First-principles data

formula  symmetry  case  method  result
La2Co3Ni  R-3m  -  MACE-MPA-0 (machine-learned potential)  bulk modulus K 106 GPa
SrCuAgGeS3Se  P1  -  DFT-PBEsol  atomic volume 21.2 Å³/atom
monoclinic Na₂MgSnTe₄  P2/m, No. 10  -  r²SCAN+SOC  density of states within about 0.2 eV of the Fermi energy 0.315 states/eV per atom
hexagonal AgF₂H  P6₃/mmc, No. 194  under +4.5% shear between [11̄00] and [0001]  r²SCAN+D3(BJ)  calculated direct band gap 2.000 eV